## NaLiTe (space group Pnma, orthorhombic)
HSE06+D3 results
magnetization M: 0.00 Bohr magnetons per atom